First-principles data

amorphous indium gallium zinc oxide with an atomic ratio of In:Ga:Zn = 2:1:1, O atom (bonded to 3 In and 1 Ga; 3.67 Å from the defect) at an O vacancy holding two H (charge 0; as two H on metals; the missing O was bonded to 2 In and 2 Zn; nearest metals Zn at 2.0 Å, In at 2.1 Å, In at 2.2 Å, Zn at 2.5 Å and Zn at 3.4 Å) | r²SCAN (remark: such values missed their lab check; a learned potential made the glass) | ¹⁷O QCC (C_Q) 3.26 MHz | quadrupole asymmetry parameter η 0.15
SiO/Mo(111) adsorption system | r²SCAN+rVV10//rev-vdW-DF2 (remark: the same calculation in rev-vdW-DF2 missed its lab check on binding energies) | ΔG_ads (harmonic approximation, 200 °C, 10 Pa) -3.49 eV | ΔG_ads (harmonic approximation, 300 °C, 10 Pa) -3.24 eV | ΔG_ads (harmonic approximation, 400 °C, 10 Pa) -3.00 eV
a-SiCN:H with 39 at.% H (modeled as Si₃₆N₂₂C₂₈H₅₄), reaction Si-CH3 + H2S → Si-SH + CH4 of one molecule with one Si-CH3 bond, at one 1.86 Å bond picked as typical, with the attacked Si bonded to 2 N and 2 C, and the leaving C to 3 H and 1 Si at angles of 110°, 111° and 112° to the bond | transition-state theory on r²SCAN+rVV10 (remark: not checked against measurements; the glass is a bond-switching model; no tunnelling or back reaction) | log10(A/s⁻¹) at 25 °C (ZPE term included in A) 12.6 | base-10 logarithm of the unimolecular rate constant in s⁻¹ for reaction of the pre-reactive complex at 400 °C -4.6 | log₁₀ of the pseudo-first-order rate constant per bond in s⁻¹, in equilibrium with gas at 1 bar and 400 °C -11.0 | log10(A/s⁻¹) at 400 °C (ZPE term included in A) 12.4 | base-10 logarithm of the unimolecular rate constant in s⁻¹ for reaction of the pre-reactive complex at 900 °C 2.6 | log₁₀ of the pseudo-first-order rate constant per bond in s⁻¹, in equilibrium with gas at 1 bar and 900 °C -4.1
amorphous SiO2, one Kr atom, at one cell's bottleneck, in a ring of 9 Si and 9 O atoms, centred 2.58 Å from the nearest atom of the undisturbed glass, closest contact Kr to O 2.84 Å | r²SCAN on r²SCAN+rVV10 geometries (remark: not checked against measurements; a learned potential made the glass) | E_a for permeation (highest transition state on the easiest route through the glass vs. the free gas) 0.58 eV | E_a for diffusion (highest transition state on the easiest route through the glass vs. the most stable site) 0.68 eV
a-Ta₂O₅ slab with 4.7 surface OH per nm², reaction Si(nPr)(OMe)3 → Si(nPr)(OMe)2* + OMe* (Si(nPr)(OMe)3 = trimethoxy(propyl)silane), 1.27 nm² cell | r²SCAN+rVV10 (remark: not checked against measurements; one patch of a glass that a learned potential made; the slab has a lower form) | ΔE_r for forming the adsorbed products from the non-interacting reactants, with the surface annealed -1.55 eV
homoepitaxial Ru adatom layer on Ru(0001), 1.02 nm² cell | optB88-vdW//rev-vdW-DF2 (remark: not checked against measurements; lies above a mixture of thinner and denser layers in rev-vdW-DF2) | average formation energy per adsorbate at a coverage of 3.9 nm⁻², relative to bulk Ru 0.93 eV | average formation energy per adsorbate at a coverage of 5.9 nm⁻², relative to bulk Ru 0.75 eV | average formation energy per adsorbate at a coverage of 7.9 nm⁻², relative to bulk Ru 0.52 eV | average formation energy per adsorbate at a coverage of 9.8 nm⁻², relative to bulk Ru 0.45 eV | average formation energy per adsorbate at a coverage of 11.8 nm⁻², relative to bulk Ru 0.30 eV | average formation energy per adsorbate at a coverage of 13.8 nm⁻², relative to bulk Ru 0.19 eV
ZnGaInO₄ (P2/m), zinc–oxygen divacancy, with its cations ordered, on the O site with 2 Ga + 2 Zn neighbours at a mean 1.99 Å, net spin 1 μB at charge +1 and 0 μB at charge 0 | DD-r²SCAN + one-dimensional multiphonon theory with HSE06 coupling (remark: one charge is never the lowest (negative U); the carrier changes its orbital on the way; other routes probably dominate; depends on where the coupling is taken; such values missed their lab check badly, and real capture can be far faster) | electron capture cross-section σ_n at room temperature via direct multiphonon emission, defect charge q = +1 before capture 2.6e-20 cm²
the gas-phase ion-pair formation e⁻ + Ni(NMe2) → Ni⁺ + NMe2⁻ + e⁻ | ωB97M-V//ωB97X-D3(BJ) (remark: not checked against measurements; the double hybrid and the other functionals disagree) | thermodynamic threshold energy at 0 K 9.28 eV
T-phase (P42/nmc) HfO₂ (101) film with 6 layers of metal ions and vacuum on both sides, indexed on a 3.6 × 3.6 × 5.2 Å cell, 1×2 cell, bare, doped with 2 La for Hf and 1 O vacancy per 89 Å² cell, dopants in the second cation layer | r²SCAN on r²SCAN+rVV10 geometries (remark: the same calculation in r2SCAN+rVV10 missed its lab check; the doped film is only metastable; the doped film is only metastable with the dopants in the middle) | segregation energy E_seg relative to the centre of the film (negative if favourable) -0.628 eV per La
clean C54-TiSi₂(001), Si atom (bonded to 3 Cl and Si, and to Si of the surface) of intact adsorbed Si2Cl6, coverage 0.64 per nm² | r²SCAN ΔSCF on r²SCAN+rVV10 geometries (remark: not checked against measurements; the thin slab distorts; the surface is metastable, as it has a lower form; partly dissociated, with a bond stretched by over 18%; at best metastable, as a reacted form is lower; a bond of the surface opens) | work-function-corrected Si 2p3/2 BE shift (adsorbate-free surface Φ added) relative to Si bonded to 3 Cl and Si in gas-phase Si₂Cl₆ -4.11 eV | initial-state Si 2p3/2 CLS vs Si bonded to 3 Cl and Si in Si₂Cl₆(g), with the adsorbate-free surface work function Φ added -1.33 eV | final-state term of the Si 2p3/2 CLS (ref. Si bound to 3 Cl and Si in Si₂Cl₆ gas, adsorbate-free surface WF added) -2.78 eV
SiH3(NMe2) adsorbed on bare Si(100), with buckled dimers (p(2×2)), coverage 0.85 per nm², intact | HSE06-D3//r²SCAN+rVV10 (remark: the same calculation in r2SCAN+rVV10 missed its lab check; at best metastable, as a reacted form is lower in r2SCAN+rVV10) | adsorption energy E_ads (negative = exothermic) -2.00 eV
CH₃CCH on the Al-terminated (110) surface of Al₃Ta | r²SCAN+rVV10//rev-vdW-DF2 (remark: the same calculation in rev-vdW-DF2 missed its lab check) | E_ads (negative if bound) -1.75 eV | formation energy referenced to gas-phase CH₄ and H₂ 3.56 eV
wurtzite Al0.75Sc0.25N with Gd on 16.7% of the cation sites, stress-free, one quasi-random Al28Sc12Gd8N48 cell, uniform polarization reversal through the layered hexagonal structure | HSE06 on r²SCAN+rVV10 geometries (remark: 4f levels left out) | calculated energy band gap (at the transition state) 2.3 eV
one He atom on free-standing pristine monolayer 1T-HfS2 | transition-state theory on RPBE-D3(0) on r²SCAN+rVV10 geometries (remark: not checked against measurements; bonds of the sheet break open; rough, by a factor of ten or more; no tunnelling) | log10 of the permeation rate per pore in s⁻¹ from the gas at 1 bar and 25 °C -51.9 | log10 of the permeation rate per pore in s⁻¹ from the gas at 1 bar and 400 °C -19.2
wurtzite AlN with La on 8.33% of the cation sites, (0001) film at -2% biaxial strain, one quasi-random Al44La4N48 cell, lowest unconstrained path found for polarization reversal in 48 formula units | GGA-PBEsol (remark: not checked against measurements) | polarisation switching barrier 53.1 meV per formula unit
2H-WSe₂, Bi dopant on a W site | r²SCAN+rVV10 with HSE06 band edges (remark: spin-orbit coupling matters here, and is left out; a lower state may be missing; this method missed its lab check) | acceptor level (0/−1) above E_v 0.55 eV | acceptor level (0/−1) below E_c 0.96 eV
the Σ25 (710)[001] symmetric tilt grain boundary in bcc W | RPBE (remark: the same calculation in r2SCAN missed its lab check) | specific grain boundary energy 2.004 J/m2
gas-phase reaction Ir(iPr-amd)(CO)2 + H2 → IrH(CO)2 + HiPr-amd, iPr-amd: N,N'-diisopropylacetamidinato | r²SCAN-D4//PBE0-D3(BJ) (remark: not checked against measurements) | ΔH_298K for the reaction 184.7 kJ/mol
m-HfO₂, Si dopant on a Hf site, charge -1, spin 1/2, about C1 symmetry | r²SCAN on HSE06 geometries | spin population summed over all Hf atoms 0.05 electrons | spin population summed over all O atoms 0.34 electrons | spin population summed over all Si atoms 0.61 electrons
wurtzite GaN, As dopant on a N site, charge +1, spin 1/2, about C1 symmetry, nucleus: Ga with 3 N at 1.91 to 1.93 Å and 1 As at 2.31 Å, 2.31 Å from the atom with the most spin | r²SCAN on HSE06 geometries (remark: the isotropic part lacks core polarization; in a test radical the isotropic part was over 25% off the all-electron value) | isotropic hyperfine parameter a(⁶⁹Ga) -58.0 MHz | axial hyperfine coupling constant b of ⁶⁹Ga (with A∥ = a + 2b) 11.7 MHz
an isolated pair of neutral Mg and Xe atoms, lowest electronic state found, relative to the separate atoms | scalar-relativistic PBE0 (remark: not checked against measurements) | interaction energy ΔE_int at 0.5 Å 1233.8 eV | interaction energy ΔE_int at 0.6 Å 734.4 eV | interaction energy ΔE_int at 0.7 Å 456.2 eV | interaction energy ΔE_int at 0.8 Å 284.4 eV | interaction energy ΔE_int at 0.9 Å 182.1 eV | interaction energy ΔE_int at 1 Å 121.5 eV
5.3 nm⁻² HCl adsorbed on β-Si₃N₄(0001) with 6.0 nm⁻² NH₂ and 6.0 nm⁻² NH, reaction HCl(g) → HCl(surface, split or whole), 1.50 nm² cell | r²SCAN+rVV10 (remark: not checked against measurements) | mean differential reaction energy over the range from zero to this coverage -1.11 eV | mean differential reaction energy over the coverage step from 4.0 per nm² to this coverage -1.12 eV
Mn-substituted polar orthorhombic Hf₀.₅Zr₀.₅O₂ with Mn on 3.12% of cation sites and 1.56% of the O sites vacant to compensate it, stress-free, one quasi-random Zr16Hf15MnO63 cell | GGA-PBEsol (remark: not checked against measurements) | lattice parameter a 5.237 Å | b lattice parameter 5.032 Å | c-axis lattice constant 5.069 Å
IrH(PF₃)₃ on Al/Ir-terminated IrAl(110) | rev-vdW-DF2 (remark: this method missed its lab check) | formation energy referenced to solid Ir and gas-phase HF, PH₃ and H₂ -8.06 eV